Simulation summary

[r2SCAN] interstitial O2 in amorphous Ga-Zn-O (Ga:Zn = 5:1), charge -2, as a peroxide ion, with O bonded to Ga at 1.89 Å, and O bonded to Ga at 1.94 Å, Zn at 2.16 Å (remark: a learned potential made the glass): bond distance R_O–O = 1.510 Å, highest harmonic vibrational frequency of the defect atoms (host fixed) = 837 cm^-1, average Bader effective charge of the O in question = -0.70 e